{"formula": "orthorhombic MgSc2O4", "sg": "Imma", "xc": "r2SCAN meta-GGA", "density [g/cm³]": 3.59, "cohesive energy [eV/atom]": 6.41}
{"formula": "(0001)-oriented trigonal Ga5N4 surface", "sg": "P3m1", "xc": "r2SCAN meta-GGA", "surface energy [J/m²]": 1.09}
{"formula": "TlBaAsO4", "sg": "Pnma", "xc": "r2SCAN meta-GGA", "shear modulus [GPa]": 23, "Young's modulus [GPa]": 60}
{"formula": "cubic Zn3As2Se6", "sg": "I-43m", "case": "temperature: 300", "xc": "Boltzmann equation in r2SCAN", "mean width of the phonons, as a share of their frequency, at 300 K by the Boltzmann equation in r2SCAN [%]": 0.80}
{"formula": "orthorhombic Ca3P2F4", "sg": "Pmm2", "xc": "HSE06 hybrid DFT", "theoretical band gap [eV]": 0.00}
{"formula": "(11-20)-oriented hexagonal VS surface", "sg": "P63/mmc", "xc": "r2SCAN meta-GGA", "surface energy [J/m²]": 1.31}
{"formula": "orthorhombic MnAlSi", "sg": "Fdd2", "xc": "HSE06 with spin-orbit coupling where it matters, at 300 K", "remark": "without spin-orbit coupling", "density-of-states mass of the electrons in HSE06 [mₑ]": 1.05}
{"formula": "monoclinic HgGeSe", "sg": "P21/m", "xc": "r2SCAN+rVV10", "bulk modulus [GPa]": 29}